Calculated properties

Compound & Symmetry & System & Method & Remark & Result \\
\hline
dehydrated a-SiO$_{2}$ surface carrying free OH groups (1.4 per nm²) alongside strained, exposed Si atoms & - & C atom (in CH3; bonded to 3 H, and to Si of the surface) of reacted HfCp2Me2 (split into C11H13Hf (on O) and CH3 (on Si)), at a coverage of 0.69/nm² & HSE06 ΔSCF on r²SCAN+rVV10 geometries & not checked against measurements; one small patch, and a learned potential made the glass; the surface is metastable, as it has a lower form; other products may be lower & core-level C 1s binding-energy shift (relative to C bonded to 3 H and Hf in gaseous HfCp2Me2) 1.60 eV \\
cyclo[C(CH$_{2}$CH$_{3}$)CH$_{2}$CH$_{2}$CHCH]* on Ir(211) & - & - & rev-vdW-DF2 & - & nearest-neighbour C_ads–Ir_surf distance 2.12 Å; maximum C-C bond length within the adsorbate 1.55 Å \\
simulation model 2 of a non-crystalline SiO$_{2}$ layer over non-crystalline InGaZnO$_{4}$ & - & O atom (bonded to 2 Si at 1.60 Å with an angle of 166°; 1.3 Å into the amorphous SiO2 from the interface) in a stack & PBEsol ΔSCF on HSE06 geometries & atoms' shifts narrowly missed their lab check; one small model of the interface; includes this model's interface dipole & ΔBE(O 1s) vs. the amorphous InGaZnO$_{4}$ interior mean 1.78 eV; O 1s binding energy shift without final-state screening, measured from the average line inside the amorphous InGaZnO$_{4}$ 0.07 eV; final-state term of ΔE$_{B}$(O 1s) relative to the mean line inside the a-InGaZnO$_{4}$ 1.71 eV \\
SiClF$_{2}$ adspecies on the Si termination of Mo$_{3}$Si(110) & - & - & optB88-vdW//rev-vdW-DF2 & the same calculation in rev-vdW-DF2 missed its lab check & formation energy referenced to gas-phase HF, SiH$_{4}$, HCl and H$_{2}$ -4.61 eV \\
cubic Y2O3 & Ia-3 & vacancy of O, charge +1, spin 1/2, about C1 symmetry, nucleus: Y with 5 O at 2.17 to 2.27 Å, 4.23 Å from the atom with the most spin & DD-PBE0 on HSE06 geometries & hardly checked against measurements for such a metal; the orbital term is left out, and may be large; the isotropic part lacks core polarization & ⁸⁹Y isotropic hyperfine coupling constant -42.5 MHz; ⁸⁹Y dipolar hyperfine coupling constant T (A∥ = A$_{iso}$ + 2T) -5.36 MHz \\
Cr3Si-type HgZr$_{3}$ & - & crystal structure from r2SCAN & LAK + Boltzmann transport with a constant relaxation time & the same calculation in r2SCAN missed its lab check on Hall coefficients for a constant mean free path & normal Hall coefficient at 295 K (low field, negative for n-type conduction) 0.622 ×10⁻¹⁰ m³/C \\
4H-SiC & P63mc & interstitial Ag, net spin 1 μB at charge +2 and 0 μB at charge +1, in a metastable form at charge +1 & hybrid DFT (HSE06) & such values missed their lab check & E(q = +2, R$_{eq}$ of q = +1) − E(q = +2, R$_{eq}$ of q = +2) 0.29 eV; Huang–Rhys factor S for relaxation in charge state +2 from the geometry of charge state +1 4.2; effective mode energy in charge state +2, one-dimensional +2/+1 configuration coordinate 58 meV; E(q = +1, R$_{eq}$ of q = +2) − E(q = +1, R$_{eq}$ of q = +1) 0.30 eV; Huang–Rhys factor S for relaxation in charge state +1 from the geometry of charge state +2 4.3; effective mode energy in charge state +1, one-dimensional +2/+1 configuration coordinate 60 meV \\
wet-etch step in which HF in water breaks the Si-Ge bond of the SiGe cluster model SiH(GeH$_{3}$)(SiH$_{3}$)-GeH$_{3}$ & - & 3 additional explicit water molecules, 1 M etchant, associative mechanism & ωB97M-V/SMD//B3LYP-D4 & this method missed its lab check; ωB97M-V's barriers for Ge and SiGe are far above those from measured etch rates & contribution of the gas-phase electronic energy to Δ‡G at T = 25 °C 122.6 kJ mol⁻¹; continuum solvation contribution to the Gibbs energy of activation at 25 °C -62.2 kJ mol⁻¹; ZPE correction to the activation free energy at 25 °C -3.2 kJ mol⁻¹; thermal correction to ΔH‡ at 25 °C (ZPE not included) 3.5 kJ mol⁻¹; entropy correction (-TΔS) to the Gibbs activation energy at 25 °C 43.3 kJ mol⁻¹ \\
clean α-Al$_{2}$O$_{3}$(0001) surface & - & band of the Al-N stretch of N bonded to Al and two C (mixed with the motion of the slab's own bonds; one mode per cell) at the reacting site after the step SiMe3(NMe2) → SiMe3* + NMe2*, simulation cell of 1.4 nm² & DFT-PBEsol & not checked against measurements; the product may have lower forms; rough, from few k-points & I$_{IR}$ per cell (in-plane, x + y) 45 km/mol \\
Si & Fd-3m & recoiling Si atom, bonded to 4 Si, 144-atom cell at 0 K, kicked along [-0.17 -0.23 1], 39° from pointing at a bonded neighbour, on a line that passes 1.5 Å from the Si atom 1.8 Å ahead, one trajectory after a recoil of 20.6 eV & r²SCAN molecular dynamics & - & time of maximum potential energy 94.3 fs; PKA displacement at the potential energy maximum 4.08 Å; minimum Si–Si distance reached in the cell 1.77 Å \\
nitrogen adatom on a clean aluminum (111) surface & - & surface coverage 0.91 /nm² & vdW-DF2 & the same calculation in r2SCAN+rVV10 missed its lab check & adsorption energy (negative if bound) -6.59 eV; binding energy relative to ½ N$_{2}$ (negative = more stable than ½ N$_{2}$) -1.47 eV \\
layer of atomic carbon adsorbed on the nitrogen-terminated (10$\bar{1}$1) face of ε-TaN & - & A = 1.12 nm² & r²SCAN+rVV10//rev-vdW-DF2 & not checked against measurements; the surface itself rearranges; lies above a mixture of thinner and denser layers in rev-vdW-DF2 & average formation energy per adsorbed species at 7.1 per square nanometre, relative to CH$_{4}$ and H$_{2}$ in the gas phase 2.93 eV \\
Ga$_{2}$O$_{3}$ with an amorphous structure & - & 14 O atoms (those within 4 Å of the defect) at an O vacancy holding one H (charge +1; as H on metal; the missing O was bonded to 3 Ga; nearest metals Ga at 1.7 Å, Ga at 1.9 Å, Ga at 2.1 Å, Ga at 3.3 Å and Ga at 3.4 Å) & DFT (r2SCAN) & not checked against measurements; a learned potential made the glass; without the cell's charged background, about 0.2 eV higher per unit of positive charge & mean O 1s binding energy shift in the initial-state approximation, relative to the same atoms without the defect 0.06 eV \\
TiSi2 & Fddd & V on Si's site, with a the shortest axis and c the longest & r²SCAN + defect scattering theory & not checked against measurements & direction-averaged residual resistivity per atomic percent in the dilute limit 25.6 μΩ cm per at.%; a-axis residual resistivity per atomic percent in the dilute limit 25.0 μΩ cm per at.%; Δρ$_{0}$,b/c in the dilute limit 26.0 μΩ cm per at.%; residual resistivity increase per at.% of defects along [001], dilute limit 25.7 μΩ cm per at.% \\
CuCl$_{2}$ → CuCl + Cl (gas phase) & - & - & ωB97M-V//ωB97X-D3(BJ) & not checked against measurements; the double hybrid and the other functionals disagree & bond strength (BDE, 0 K) 2.53 eV \\
Ce-doped ZrO$_{2}$ in the polar Pca2₁ phase, 12.5% of cation sites, with the dopants aggregated on neighbouring sites & - & uniform P → −P switching, O through the cation planes via Pbcm, unstressed Zr$_{28}$Ce$_{4}$O$_{64}$ cell & r²SCAN+rVV10 & - & mean anion travel with respect to the cation sublattice 0.761 Å; Z* of an anion averaged over its travel -2.03 e \\
amorphous In-Ga-Zn oxide (In:Ga:Zn = 1:4:1) & - & O atom (of a hydroxyl; neighbours In at 2.16 Å (which has 6 O), In at 2.45 Å (6 O); H at 0.970 Å; 0.97 Å from the defect) at interstitial H (charge +1; as a hydroxyl; nearest metals In at 2.5 Å, In at 2.7 Å, Ga at 3.0 Å, In at 3.2 Å and In at 3.3 Å) & HSE06 ΔSCF on r²SCAN geometries & a learned potential made the glass; without the cell's charged background, about 0.2 eV higher per unit of positive charge & ΔE$_{B}$(O 1s) with respect to the pristine-film O average 0.57 eV \\
dissociative ionization of gas-phase SiF$_{3}$(NiPr$_{2}$) by electron impact to give SiF$_{2}$(NiPr$_{2}$)⁺ + F + 2e⁻ & - & - & ωB97M-V//ωB97X-D3(BJ) & not checked against measurements & thermochemical threshold at 0 K 13.63 eV \\
an intermediate of the gas-phase silylation PtCl2(CO)2 + SiH2Cl2 → Pt(SiHCl2)Cl(CO)2 + HCl & - & singlet, whose only reacting bonds are the old Pt-Cl and the new Pt-Si & r²SCAN-D4//ωB97X-D3(BJ) & not checked against measurements & enthalpy at 298 K with respect to the infinitely separated reactants 26.6 kJ mol⁻¹ \\
InGaZnO$_{4}$ with an amorphous structure & - & Zn atom (bonded to 5 O; to 6 O without the defect; 3.79 Å from the defect) at an O vacancy (charge +2; the missing O was bonded to 2 Ga and 1 Zn; nearest metals Zn at 1.6 Å, Ga at 2.3 Å, Ga at 2.3 Å, Ga at 2.6 Å and Ga at 3.2 Å) & HSE06 on r²SCAN geometries & such values missed their lab check; a learned potential made the glass; the sign means little, as η is near 1 & ⁶⁷Zn quadrupole coupling C_Q (eQV_zz/h) -18.0 MHz \\
surface step CHC(C)O* + O* → CC(C)O* + OH* on the (10$\bar{1}$5) face of ruthenium & - & - & optB88-vdW//rev-vdW-DF2 & not checked against measurements & reaction energy at infinite separation of the adsorbed species 0.46 eV \\
adatom in the Mo/bcc-Mo(321) system & - & without surface reconstruction & RPBE + transition-state theory with r²SCAN vibrations & the same calculation in r2SCAN missed its lab check & log10[D$_{d}$ (cm²/s)] across [$\bar{1}$11] at T = 300 °C -15.1; log10 of the surface-layer thickness times mass-transport surface diffusivity, δD_s, in cm³/s at 100 °C, transverse to [$\bar{1}$11] -37.1; log10 of the surface-layer thickness times mass-transport surface diffusivity, δD_s, in cm³/s at 300 °C, transverse to [$\bar{1}$11] -27.3; log10 of the surface-layer thickness times mass-transport surface diffusivity, δD_s, in cm³/s at 400 °C, transverse to [$\bar{1}$11] -24.6 \\
Ta-doped 2H-MoTe$_{2}$ (P63/mmc) with 3.12% of Mo sites substituted (4.1×10²⁰ cm⁻³) & - & bulk layered material, ordered neutral dopants, lattice constants fixed at pristine r2SCAN+rVV10 values, SOC neglected & LAK on r²SCAN+rVV10 geometries & not checked against measurements & energy of the conduction valley at K relative to the band edge (undoped host) 0.171 eV; change on doping in the energy of the conduction valley at K relative to the band edge 0.004 eV; depth of the valence valley at K below the valence band edge (undoped host) 0.025 eV; change on doping in the depth of the valence valley at K below the valence band edge -0.023 eV \\
bixbyite In$_{2}$O$_{3}$ & Ia$\bar{3}$, No. 206 & Ni-on-In substitution, In site surrounded by 6 O atoms averaging 2.18 Å away, m$_{tot}$(q = 0) = 1 μB, m$_{tot}$(q = -1) = 2 μB & r²SCAN + one-dimensional multiphonon theory with HSE06 coupling & the host also self-traps holes; from an extrapolated curve; near or past the s-wave limit, so it only shows fast capture; such values missed their lab check badly, and real capture can be far faster & σ$_{p}$(T = 300 K) for direct multiphonon capture of a hole at a defect of charge -1 1.6e-14 cm² \\
amorphous In-Zn oxide (In:Zn = 1:3) & - & Zn atom (bonded to 4 O at 1.98 to 2.01 Å), defect-free, quenched sample 4 & HSE06 on r²SCAN geometries & such values missed their lab check; a learned potential made the glass & ⁶⁷Zn quadrupole coupling C_Q (eQV_zz/h) 26.4 MHz \\
RhSi (rhodium silicide) & Pnma, No. 62 & free-standing wire, 0.62 nm across and running along [001],, 14 atoms/cell, cell formula Rh$_{7}$Si$_{7}$ & DFT (r2SCAN) & - & electronic density of states at the Fermi energy, N(E$_{F}$) 0.156 states/(eV atom) \\
gaseous SnF2(NH2)⁻ & - & singlet, anion of: amidodifluorotin & ωB97X-D3(BJ) & - & zero-point energy correction 0.746 eV; lowest harmonic wavenumber ν̃_min 72 cm⁻¹; highest harmonic vibrational frequency 3578 cm⁻¹ \\
IrAl & Pm-3m & free-standing 0.43 nm thick (111) film, 5 atomic layers, both faces Al-terminated, 300 K, current along [10-1] & PBEsol + non-self-consistent spin-orbit coupling on rescaled r²SCAN geometries & not checked against measurements; very sensitive to the Fermi level & ballistic electrical conductance per unit width with a rigid -0.2 eV shift of the Fermi level 4.99 G₀/nm; ballistic electrical conductance per unit width with a rigid -0.1 eV shift of the Fermi level 4.79 G₀/nm; ballistic electrical conductance per unit width with a rigid +0.1 eV shift of the Fermi level 1.86 G₀/nm; ballistic electrical conductance per unit width with a rigid +0.2 eV shift of the Fermi level 1.63 G₀/nm \\
C in place of one Al atom in the top plane of the Al/Ru-terminated RuAl(110) surface & - & C relaxes off the site & rev-vdW-DF2 & this method missed its lab check on pure metals & formation energy of substitutional C at the Al site with respect to CH$_{4}$(g) − 2 H$_{2}$(g) and Al(s) 3.65 eV; impurity segregation energy, E(this site) − E(same site type 4.2 Å deep) -1.09 eV \\
gaseous HfF4(OMe2) & - & name: (dimethyl ether)tetrafluorohafnium & ωB97M-V//ωB97X-D3(BJ) & not checked against measurements; the ion is at best metastable; a dipole-bound anion wouldn't show in this basis & EA (adiabatic) -0.34 eV \\
H replacing O in the TiN(001) / a-Al$_{2}$O$_{3}$ / TiN(001) stack with 5.2 O atoms per nm² in excess & - & 1.8 Å from the outermost electrode layer at interface 1, site with 2 Al + 1 Ti nearest neighbours, areal density 8.6×10¹³ cm⁻² & DFT (r2SCAN) & one site in one model & electrons donated by the defect to the electrode (Bader) 0.42; shortest bond length of the H atom, to Al 1.68 Å; Bader effective charge of the H atom (negative = electrons gained) -0.74 e \\
SrPd$_{5}$ intermetallic & P6/mmm, No. 191 & - & RPBE & not checked against measurements & (ħω_p,a)² 16.0 eV²; ħ²ω_p² (Drude, E ∥ c) 25.0 eV² \\